Within r2SCAN+rVV10, BaMgSe₂ in Cmcm is found to have a calculated electronic band gap of 2.3 eV.
BePuO₄(OH) in C2/c was studied in hybrid DFT (HSE06), where its calculated electronic band gap equals 2.9 eV.
Within hybrid DFT (HSE06), Na4Dy3PuS8 in R-3m (remark: 4f levels left out) is found to have a calculated electronic band gap of 2.3 eV.
AgAt in F-43m was studied in hybrid DFT (HSE06), where its calculated electronic band gap equals 1.4 eV.
Y₄Zn₃In in R-3m was studied in DFT (r2SCAN), where its calculated electronic band gap equals 0.0 eV.
Within DFT (r2SCAN), MnPt₂Au in I4/mmm is found to have a calculated electronic band gap of 0.0 eV.
Y₂RuGa₈ in P4/mmm was studied in DFT (r2SCAN), where its calculated electronic band gap equals 0.0 eV.
Within hybrid DFT (HSE06), KAc2NpO6(O2) in P2/m is found to have a calculated electronic band gap of 2.4 eV.
NiAlCrO₄ in P4₁22 was studied in hybrid DFT (HSE06), where its calculated electronic band gap equals 5.0 eV.
BiCo₂F₉ in C2 was studied in hybrid DFT (HSE06), where its calculated electronic band gap equals 3.3 eV.
Within hybrid DFT (HSE06), C11H16O5 in P-1 is found to have a calculated electronic band gap of 5.2 eV.
K₂PbCr₂O₈ in R-3m was studied in GW (G0W0@r2SCAN), where its calculated electronic band gap equals 4.5 eV.
Within hybrid DFT (HSE06), 75R-silicon carbide is found to have a calculated electronic band gap of 2.9 eV. Experimentally, SiC (hexagonal, P63mc) has a band gap of 3.0 eV (293 K).
Within hybrid DFT (HSE06), K2CeCl8 in C2/m is found to have a calculated electronic band gap of 3.0 eV.
Within hybrid DFT (HSE06), Rb₃CeAc₂S₆ in C2/m is found to have a calculated electronic band gap of 3.2 eV.
Mg₂NiSn₂ in C2/m was studied in DFT (r2SCAN), where its calculated electronic band gap equals 0.0 eV.